When the gas-phase reaction ZrF4(CO) → ZrF4 + CO is calculated with PBE0-D3(BJ), the Zr-C distance to the leaving ligand in the reactant is 2.732 Å, the total Wiberg-Mayer bond order to the leaving ligand is 0.21, the relaxed force constant of the bond that breaks is 23 N/m, the Bader charge on the leaving ligand in the reactant is 0.04 e and the electronic dissociation energy to unrelaxed fragments is 37 kJ/mol.
When the gas-phase reaction Zr(tBu)(NMe2)3 → Zr(NMe2)3 + tBu is calculated with PBE0-D3(BJ), the Zr-C distance to the leaving ligand in the reactant is 2.288 Å, the total Wiberg-Mayer bond order to the leaving ligand is 0.70, the relaxed force constant of the bond that breaks is 152 N/m, the Bader charge on the leaving ligand in the reactant is -0.57 e and the electronic dissociation energy to unrelaxed fragments is 300 kJ/mol.
We ran PBE0-D3(BJ) on the gas-phase reaction Zr(NMe2)3(dmp) → Zr(NMe2)3 + dmp (dmp: 3-dimethylaminopropyl) and found that its Zr-C distance to the leaving ligand in the reactant is 2.285 Å, its Zr-N distance to the leaving ligand in the reactant is 2.583 Å, its total Wiberg-Mayer bond order to the leaving ligand is 0.99, its Bader charge on the leaving ligand in the reactant is -0.55 e and its electronic dissociation energy to unrelaxed fragments is 423 kJ/mol.
When the gas-phase reaction Zr(tBu)4 → Zr(tBu)3 + tBu is calculated with PBE0-D3(BJ), the Zr-C distance to the leaving ligand in the reactant is 2.256 Å, the total Wiberg-Mayer bond order to the leaving ligand is 0.78, the relaxed force constant of the bond that breaks is 156 N/m, the Bader charge on the leaving ligand in the reactant is -0.53 e and the electronic dissociation energy to unrelaxed fragments is 317 kJ/mol.
We ran PBE0-D3(BJ) on the gas-phase reaction ZrEt(NMe2)3 → Zr(NMe2)3 + Et and found that its Zr-C distance to the leaving ligand in the reactant is 2.265 Å, its total Wiberg-Mayer bond order to the leaving ligand is 0.78, its relaxed force constant of the bond that breaks is 161 N/m, its Bader charge on the leaving ligand in the reactant is -0.58 e and its electronic dissociation energy to unrelaxed fragments is 329 kJ/mol.
When the gas-phase reaction ZrCl4(CO) → ZrCl4 + CO is calculated with PBE0-D3(BJ), the Zr-C distance to the leaving ligand in the reactant is 2.576 Å, the total Wiberg-Mayer bond order to the leaving ligand is 0.28, the relaxed force constant of the bond that breaks is 37 N/m, the Bader charge on the leaving ligand in the reactant is 0.01 e and the electronic dissociation energy to unrelaxed fragments is 44 kJ/mol.